Computed values

rock-salt NaCl (Fm-3m) was studied in DFT-PBEsol, where its Poisson's ratio νH in the Hill approximation equals 0.254, its aggregate compressional wave velocity VP equals 4.581 km/s, its shear sound speed (polycrystalline) equals 2.631 km/s and its θD from elastic constants equals 310.2 K. Experiment gives it a Poisson's ratio of 0.26 (rocksalt), a longitudinal speed of sound of 4580 m/s, or 4.58 km/s (rock salt, 283 K, natural rock salt sample), a transverse speed of sound of 2.58 km/s (halite) and a Debye temperature of 320 K (near absolute zero).
AsIn₄P₃ (P-43m) was studied in DFT (r2SCAN) (remark: doubtful), where its Poisson's ratio νH in the Hill approximation equals 0.285, its shear sound speed (polycrystalline) equals 2.584 km/s and its θD from elastic constants equals 288.1 K.
Within PBE+D3(BJ), cubic perovskite potassium bismuthate is found to have a Poisson's ratio νH in the Hill approximation of 0.186, an aggregate compressional wave velocity VP of 5.266 km/s, a shear sound speed (polycrystalline) of 3.269 km/s and a θD from elastic constants of 427.5 K.
Within DFT-PBE, intermetallic NaCd₃ (Fm-3m) is found to have a Poisson's ratio νH in the Hill approximation of 0.372.
Within PBEsol+D3(BJ), SeTe₃Zn₄ (P-43m) is found to have a Poisson's ratio νH in the Hill approximation of 0.321, an aggregate compressional wave velocity VP of 3.874 km/s, a shear sound speed (polycrystalline) of 1.989 km/s and a θD from elastic constants of 222.6 K.